Calculated properties

According to PBEsol on HSE06 geometries, the complex formed by a C-on-O substitution and a Ti-on-Hf substitution in monoclinic HfO$_{2}$ in P2$_{1}$/c, #14 (charge +1, spin 1/2, on the O site with 3 Hf at a mean 2.08 Å, about C1 symmetry, nucleus: Hf with 6 O at 2.03 to 2.24 Å and 1 C at 2.68 Å, 2.68 Å from the atom with the most spin) (remark: this charge is never the stable one) has a site spin magnetisation (Voronoi-cell integration) of 0.016 electrons.
According to PBEsol on HSE06 geometries, C on O's site next to W on Hf's site in HfZrO4 in Pc (polar orthorhombic phase, Hf and Zr in alternate (001) planes, charge -1, spin 1/2, on the O site with 1 Hf and 2 Zr at a mean 2.11 Å, about C1 symmetry, nucleus: Zr with 6 O at 2.10 to 2.28 Å and 1 C at 2.15 Å, 3.53 Å from the atom with the most spin) has a site spin magnetisation (Voronoi-cell integration) of -0.003 electrons.
According to DD-PBE0 on HSE06 geometries, a Pt-on-Si substitution in β-SiC (3C polytype, charge +1, spin 1/2, about C1 symmetry, nucleus: Pt with 4 C at 2.01 to 2.03 Å, part of the defect and with the most spin) has a site spin magnetisation (Voronoi-cell integration) of 0.275 electrons.
According to r2SCAN on HSE06 geometries, Mg on Al's site next to interstitial Cu in alpha-Al2O3 in R-3c (charge -1, spin 1/2, about C3 symmetry, nucleus: Cu with 2 Al at 2.12 to 2.35 Å and 6 O at 2.14 to 2.18 Å, part of the defect, 2.12 Å from the atom with the most spin) (remark: this charge is never the stable one) has a site spin magnetisation (Voronoi-cell integration) of 0.219 electrons.
According to DD-PBE0 on HSE06 geometries, the complex formed by a substitutional Au impurity and a substitutional Se impurity in diamond cubic Si in Fd-3m, #227 (charge +2, spin 1/2, about Cs symmetry, nucleus: Si with 3 Si at 2.32 to 2.35 Å and 1 Au at 2.41 Å, with the most spin) has a site spin magnetisation (Voronoi-cell integration) of 0.207 electrons.